Task: estimate the r2SCAN+rVV10 result for the (100) surface of β-BiFeO3 (Pnma) (5.5 Å film) (remark: not the ground state).
Answer: electron affinity 4.35 eV

Q: What does HSE06 give for the (100) surface of Ba2Fe2OSe2F2 (I4/mmm) (4.1 Å thin film)?
A: The electron affinity is 3.14 eV.